O interstitial near the SiO2/Si3N4 interface, interface 1, 5.8 Å into a-SiO2, charge 0: bonded to 1 O + 1 Si, charge -2: bonded to 2 Si
functional: HSE06 hybrid DFT
remark: one site in one model; one charge is only metastable; the defect moves or rebonds away from this site; its depth differs with its charge; this method missed its lab check; includes rebonding
mass-weighted structural difference between the equilibrium geometries in charge states -1 and -2: 12.3 amu^½ Å

α-Al2O3 (R-3c, No. 167), oxygen divacancy (V_{O}–V_{O}), total magnetic moment 0 μB for q = 0 and 1 μB for q = -1
functional: r2SCAN meta-GGA
generalised configuration coordinate offset ΔQ between the 0 and -1 charge states: 2.30 amu^½ Å
max. atomic displacement, 0/-1: 0.27 angstrom

an O vacancy near the interface of SiO2 on relaxed Si0.25Ge0.75(001), 2.9 Å into the amorphous SiO2 from interface 2, at a site bonded to 2 Si
functional: HSE06 hybrid DFT
remark: one site in one model; one charge is only metastable; this method missed its lab check; includes rebonding
mass-weighted structural difference between the equilibrium geometries in charge states +2 and +1: 8.5 amu^½ Å

rutile GeO2 (P42/mnm), Fe on Ge's site, net spin 2 μB at charge 0 and 3 μB at charge -1, in a metastable form at charge -1
functional: HSE06 hybrid DFT
remark: a lower electronic state was found
generalised configuration coordinate offset ΔQ between the 0 and -1 charge states: 1.24 amu^½ Å
max. atomic displacement, 0/-1: 0.13 angstrom

monoclinic ZnGaInO4 (P2/m, No. 10), complex of an indium vacancy and a tin dopant on a gallium site (V_{In}–Sn_{Ga}), ordered-cation cell, In site, coordination number 6 (O), d_avg = 2.19 Å, M = 1 μB (q = -1), M = 0 μB (q = -2)
functional: DD-r2SCAN
remark: the same atoms are lower as another defect
generalised configuration coordinate offset ΔQ between the -1 and -2 charge states: 3.03 amu^½ Å
max. atomic displacement, -1/-2: 0.19 angstrom

alpha-quartz SiO2, complex of copper at an interstitial site and a carbon dopant on an oxygen site (Cu_{i}–C_{O}), total magnetic moment 1 μB for q = +2 and 2 μB for q = +1
functional: r2SCAN meta-GGA
remark: may be a broken-symmetry spin state; the spin is unsure
generalised configuration coordinate offset ΔQ between the +2 and +1 charge states: 6.87 amu^½ Å
max. atomic displacement, +2/+1: 0.73 angstrom

C (Fd-3m), Be on C's site next to interstitial H, net spin 1 μB at charge 0 and 0 μB at charge -1
functional: DD-r2SCAN
generalised configuration coordinate offset ΔQ between the 0 and -1 charge states: 0.47 amu^½ Å
max. atomic displacement, 0/-1: 0.11 angstrom

interstitial O near the interface of orthorhombic HfO2(100) on amorphous SiO2, 0.1 Å into the orthorhombic HfO2 from interface 1, bonded to 1 Hf + 1 O at charge +1, bonded to 1 Hf + 1 Si at charge -2
functional: HSE06 hybrid DFT
remark: one site in one model; this method missed its lab check; includes rebonding
mass-weighted structural difference between the equilibrium geometries in charge states 0 and -2: 15.6 amu^½ Å

AlN, carbon dopant on an aluminum site (C_{Al}), spin state with total moment 1 μB for defect charge -2 and 0 μB for defect charge -3, metastable form of the defect at charge -2
functional: r2SCAN meta-GGA
remark: one charge is never the lowest (negative U)
generalised configuration coordinate offset ΔQ between the -2 and -3 charge states: 1.40 amu^½ Å
max. atomic displacement, -2/-3: 0.15 angstrom

zinc blende Si0.5Ge0.5, iridium dopant on a silicon site (Ir_{Si}), alloy with ordered site occupancy, spin-only moment 0 μ_B at charge state +1, 1 μ_B at charge state 0
functional: r2SCAN meta-GGA
generalised configuration coordinate offset ΔQ between the +1 and 0 charge states: 2.11 amu^½ Å
max. atomic displacement, +1/0: 0.08 angstrom

zinc-blende GaAs (F-43m), As on Ga's site next to a vacancy of Ga, net spin 1 μB at charge 0 and 0 μB at charge -1
functional: HSE06 hybrid DFT
generalised configuration coordinate offset ΔQ between the 0 and -1 charge states: 3.05 amu^½ Å
max. atomic displacement, 0/-1: 0.20 angstrom

β-Si3N4, complex of an oxygen dopant on a nitrogen site and a boron dopant on a silicon site (O_{N}–B_{Si}), nitrogen site having 3 silicon neighbours, mean distance 1.74 Å, excess of spin-up over spin-down worth 1 μB at charge -1 and 0 μB at charge -2, charge -1 relaxed to a metastable form
functional: DD-r2SCAN
remark: one charge is never the lowest (negative U); the pair isn't bound at some charges
generalised configuration coordinate offset ΔQ between the -1 and -2 charge states: 2.05 amu^½ Å
max. atomic displacement, -1/-2: 0.21 angstrom

hexagonal La2O3, cobalt dopant on a lanthanum site (Co_{La}), total magnetic moment 5 μB for q = +1 and 4 μB for q = 0
functional: DD-r2SCAN
generalised configuration coordinate offset ΔQ between the +1 and 0 charge states: 2.51 amu^½ Å
max. atomic displacement, +1/0: 0.14 angstrom

wurtzite GaN (P63mc), S on N's site next to Sn on Ga's site, net spin 0 μB at charge +2 and 1 μB at charge +1, in a metastable form at charge +2
functional: HSE06 hybrid DFT
remark: the pair isn't bound at some charges
generalised configuration coordinate offset ΔQ between the +2 and +1 charge states: 3.25 amu^½ Å
max. atomic displacement, +2/+1: 0.25 angstrom

β-Ga2O3 (C2/m), Ca on Ga's site next to a vacancy of Ga, on the Ga site with 4 O neighbours at a mean 1.84 Å and the Ga site with 6 O neighbours at a mean 2.00 Å, net spin 2 μB at charge +2 and 1 μB at charge +1, in a metastable form at charge +2 and +1
functional: HSE06 hybrid DFT
remark: one charge is never the lowest (negative U); the same atoms are lower as another defect; may be a broken-symmetry spin state
generalised configuration coordinate offset ΔQ between the +2 and +1 charge states: 2.55 amu^½ Å
max. atomic displacement, +2/+1: 0.30 angstrom

bixbyite In2O3, tellurium dopant on an oxygen site (Te_{O}), spin state with total moment 1 μB for defect charge +3 and 0 μB for defect charge +2, metastable form of the defect at charge +3
functional: HISS
remark: it has rearranged away from the named sites; one charge is never the lowest (negative U)
generalised configuration coordinate offset ΔQ between the +3 and +2 charge states: 9.80 amu^½ Å
max. atomic displacement, +3/+2: 0.65 angstrom